Calculated properties

crystal; case; method; remark; result
Mo_Ni defect at the Σ9 (221)[1-10] symmetric tilt GB in CsCl-type NiAl; number of solute atoms per unit GB area = 4.06 nm⁻²; r²SCAN + Landauer transport; "this method missed its lab check on pure metals' clean boundaries; a lower structure may exist; may not be converged"; "ΔγGB (specific resistance change from the clean GB) 0.28 fΩ m²; ASR (area-specific resistance) 1.40 fΩ m²; ⟨R⟩, average electron reflection probability 59.7 %; specific Landauer conductance (per unit area) 0.4267 ×10¹⁵ S/m²"
alpha-quartz SiO2; complex of a S atom occupying an O lattice site and a S atom occupying an O lattice site, charge +1, spin 1/2, about C2 symmetry, nucleus: O with 2 Si at 1.61 to 1.62 Å, 3.38 Å from the atom with the most spin, mean of 2 alike; r²SCAN on HSE06 geometries; in a test radical the isotropic part was over 25% off the all-electron value; "isotropic hyperfine interaction with the oxygen-17 nucleus -3.53 MHz; anisotropic ¹⁷O hyperfine coupling constant b (A∥ = a + 2b) -0.92 MHz"
interstitially incorporated Ag in amorphous W50Si20N30; atom relaxed after insertion at the largest voids, unweighted mean over sites; r²SCAN; "not checked against measurements; a learned potential made the glass; the glass settled further at some sites"; insertion energy relative to bulk Ag 1.76 eV
2H-WSe2 (P63/mmc) with Br on 1% of the Se sites (3.2×10²⁰ cm⁻³); bulk layered crystal, periodic array of neutral dopants, at the undoped r2SCAN+rVV10 lattice; r²SCAN on r²SCAN+rVV10 geometries; the same calculation in HSE06 missed its lab check; Δm*_opt/m*_opt due to SOC (rigid-band undoped host, same electron count) 3 %